compound	case	method	remark	result
normal near-interfacial Si-Si bond (F added) in SiO2-on-Si(001) model 2	1.9 Å into the Si from interface 1	DFT-HSE06	one site in one model; a metastable level; the passivant doesn't stay bonded at the defect; the defect moves or rebonds away from this site; its rebonding leaves an atom further out short of a bond; this method missed its lab check	thermodynamic transition level ε(0/-1) relative to the Si valence band maximum 0.84 eV
vacancy on the Si site near the interface of the HfO2/SiO2 layers on Si(001)	3.0 Å into the Si from interface 1, the upper (001) face of Si against SiO2	TASK	one site in one model; a nearby site is lower; a lower state of another sort isn't counted; the same calculation in HSE06 missed its lab check	thermodynamic transition level ε(0/-1) relative to the Si valence band maximum 0.55 eV; thermodynamic transition level ε(-1/-2) relative to the Si valence band maximum 0.68 eV
O-vacancy–H complex near the interface of Hf0.5Zr0.5O2 on SiO2 on Si(001)	0.1 Å into the amorphous Hf0.5Zr0.5O2 from interface 2, the first interface of SiO2 with Hf0.5Zr0.5O2	HISS	one site in one model; a metastable level in HSE06; the passivant doesn't stay bonded at the defect; includes a wider rearrangement of the stack; its depth differs with its charge; the same calculation in HSE06 missed its lab check	thermodynamic transition level ε(0/-1) relative to the Si valence band maximum 1.40 eV
an O vacancy with added Cl near the interface of Si4O5N2 on Si(001)	0.3 Å into the amorphous Si4O5N2 from interface 1	HISS	one site in one model; the passivant doesn't stay bonded at the defect; its depth differs with its charge; the same calculation in HSE06 missed its lab check	thermodynamic transition level ε(0/-1) relative to the Si valence band maximum 1.13 eV
F-decorated N vacancy close to the interface of Si3N4 on Si(001)	3.7 Å into the amorphous Si3N4 from interface 1	HISS	one site in one model; one charge is only metastable; the same calculation in HSE06 missed its lab check	thermodynamic transition level ε(+1/0) relative to the Si valence band maximum -0.49 eV